DFT results

We ran HSE06 on r²SCAN geometries on an O atom (bonded to 2 In, 1 Ga and 1 Zn; to 1 In, 1 Ga and 1 Zn without the defect; 3.67 Å from the defect) at an O vacancy with one H 3.5 Å away (charge -1; as H on metal; the missing O was bonded to 1 In and 3 Zn; the metals nearest to the vacant site are In at 1.6 Å, In at 1.8 Å, Zn at 2.0 Å, Zn at 3.6 Å and In at 3.9 Å) in amorphous phase of InGaZnO4 (270 K/ps quench) (remark: such values missed their lab check; a learned potential made the glass; metals trap two of the electrons, and in HSE06 such forms are almost never as stable as charge +1; includes a lasting rearrangement of the glass) and found that its quadrupole coupling C_Q of ¹⁷O is 4.31 MHz.
When Mg replacing Ga next to a Ga vacancy in α-GaN (net spin 3 μB at charge -1 and 2 μB at charge -2) is calculated with r²SCAN + one-dimensional multiphonon theory with HSE06 coupling (remark: the spin is unsure; the pair isn't bound at some charges; from an extrapolated curve; other routes probably dominate; such values missed their lab check badly, and real capture can be far faster), the direct multiphonon capture cross-section at 300 K (electron capture at charge -1) is 7.7e-22 cm² and the direct multiphonon capture cross-section at 300 K (hole capture at charge -2) is 6e-18 cm².